DFT results

Task: estimate the r2SCAN meta-GGA result for KLuSiS$_{4}$ (P2$_{1}$).
Answer: electron density-of-states effective mass 2.2 m_e, effective density of states at the conduction band edge at 300 K 8.3e+19 per cm³, energy separation between the two lowest conduction bands 0.35 eV, effective mass of holes 2.2 m_e, m*$_{DOS}$,h 3.6 m_e and valence band effective density of states N$_{v}$ at 300 K 1.7e+20 per cm³

Q: What does r2SCAN meta-GGA give for NdPt3B (P4mm)?
A: The main component V$_{zz}$ of the EFG tensor at B is -0.72 ×10²¹ V/m², the electric field gradient asymmetry η at the boron nucleus is 0.00, the magnitude of the B quadrupole coupling constant is 0.705 MHz and the frequency of the uppermost B NQR line is 0.353 MHz.

Task: estimate the r2SCAN+rVV10 result for Al(NH$_{3}$)$_{2}$Br$_{3}$ (C2/m).
Answer: volume 13.8 Å³/atom

Q: What does r2SCAN meta-GGA give for CuTaO$_{3}$ (Pnma)?
A: The energy separation between the two highest valence bands is 0.00 eV.

Q: What does r2SCAN meta-GGA give for Sc$_{4}$NiRu (P4/mmm)?
A: The volume is 19.6 Å³/atom.

Q: What does r2SCAN meta-GGA give for Li$_{2}$YbGeO$_{2}$S$_{2}$ (C2)?
A: The electron density-of-states effective mass is 0.43 m_e, the effective density of states at the conduction band edge at 300 K is 7.1e+18 per cm³, the energy separation between the two lowest conduction bands is 1.30 eV and the energy separation between the two highest valence bands is 0.00 eV.

Task: estimate the r2SCAN+rVV10 result for Ac$_{3}$As$_{2}$Se (Immm).
Answer: maximum ρλ over the transport axes 31.4 ×10⁻¹⁶ Ω m²

Q: What does r2SCAN meta-GGA give for MgNiIr$_{4}$Ga$_{2}$ (P4/mmm) (remark: metallic, and in good metals electrons carry most of the heat)?
A: The Pugh's ratio B/G is 2.03, the longitudinal wave speed c$_{L}$ is 5.05 km/s, the transverse acoustic velocity is 2.75 km/s, the Debye-averaged speed of sound is 3.07 km/s, the Debye temperature (Θ$_{D}$) is 383 K and the minimum lattice thermal conductivity is 1.0 W/m-K.